When cubic EuMgRuH₆ [F4̄3m, No. 216] is calculated with DFT-r2SCAN, the volume is 9.8 Å³/atom.
We ran r²SCAN+rVV10 on Ba2SnTe2S2 [P21/m] and found that its mean electron effective mass is 0.37 m_e.